DFT results

crystal  system  theory  remark  mean Br-Y ICOHP for added Br bonded to 3 Y [eV]  mean Br-Y bond order (ICOBI) for added Br bonded to 3 Y
bixbyite-type Y2O3(111) with 1.5 HBr per nm² adsorbed on the clean surface  1.94 nm² supercell  r2SCAN+rVV10  from a provisional projection  -1.89  0.30